Simulation summary

[HSE06 hybrid DFT] rutile stannic oxide, N at the O position neighboring Sb at the Sn position, charge +1, spin 1/2, about Cs symmetry, nucleus: Sn with 6 O at 2.05 to 2.09 Å, 4.71 Å from the atom with the most spin (remark: the isotropic part lacks core polarization): a_iso(¹¹⁹Sn) = 17.2 MHz, A_dip(¹¹⁹Sn) (A∥ = A_iso + 2A_dip) = 0.63 MHz